First-principles data

Crystal & Symmetry & Case & experiment & Method & Remark & Formation enthalpy [eV per atom] \\
\hline
rutile-type silicon(IV) oxide & - & - & formation enthalpy = -874.4 kJ/mol (stishovite, 298 K) & LDA & doubtful: it includes the strain energy of another functional's geometry & -3.16 \\
orthorhombic ZnMg2S3 & Immm & - & - & MACE-MPA-0 (machine-learned potential) & - & -1.11 \\
Sc2GaAlO6 & R3 & - & - & MACE-MPA-0+D3(BJ) (machine-learned potential) & - & -3.17 \\
15R-SiC & R3m & - & formation enthalpy = -65.6 kJ/mol (15R, 298 K) & GGA-PBE & doubtful: it includes the strain energy of another functional's geometry & -0.27 \\
monoclinic ordered In0.5Ga0.5AlO3 & Cm & - & - & GGA-PBE & - & -2.22 \\
monoclinic Al8Cu2PtRu & C2 & - & - & revPBE & doubtful: it includes the strain energy of another functional's geometry & -0.36 \\
antiperovskite PtCr3N & - & FM state & - & rSCAN & doubtful: it includes the strain energy of another functional's geometry & -0.30 \\
hexagonal ordered In0.5Ga0.5S & P-6m2 & - & - & LDA & - & -0.64 \\
AlIn3N4 & P-43m & - & - & LDA & doubtful: it includes the strain energy of another functional's geometry & -0.49 \\
tetragonal AlScIn2O6 & P4/mmm & - & - & r²SCAN & doubtful: it includes the strain energy of another functional's geometry & -2.00 \\
MgZn3O4 & Cc & - & - & GGA-PBEsol & - & -1.80 \\
Rh6AgNi & P-6m2 & - & - & GGA-PBEsol & - & 0.22 \\
monoclinic ordered Ge0.75Si0.25O2 & C2/m & - & - & TPSS & doubtful: it includes the strain energy of another functional's geometry & -1.98 \\
orthorhombic cobalt monogermanide & Pnma & - & - & LAK & doubtful: it includes the strain energy of another functional's geometry & 0.17 \\
orthorhombic MgGeO2 & Amm2 & - & - & GGA-PBE & - & -1.72 \\
monoclinic ordered MgGe0.5Si0.5N2 & Pc & - & - & vdW-DF & doubtful: it includes the strain energy of another functional's geometry & -0.98 \\